SrRh₄B (space group P6/mmm) by r2SCAN -> minimum Rh–B interatomic distance 2.14 Å, nearest-neighbour Rh–Rh distance 2.67 Å, minimum Sr–Rh interatomic distance 3.10 Å
TbCuSnS3 (space group P21/m) by r2SCAN -> minimum Cu–S interatomic distance 2.33 Å, minimum Sn–S interatomic distance 2.67 Å, minimum Tb–S interatomic distance 2.75 Å
Zn₃FeCr₈S₁₆ (space group R3m) by r2SCAN -> minimum Fe–S interatomic distance 2.31 Å, minimum Zn–S interatomic distance 2.32 Å, minimum Cr–S interatomic distance 2.40 Å
Sr₂Pt₄P₃ (space group I4̄m2) by r2SCAN -> minimum Pt–P interatomic distance 2.34 Å, minimum Sr–P interatomic distance 3.13 Å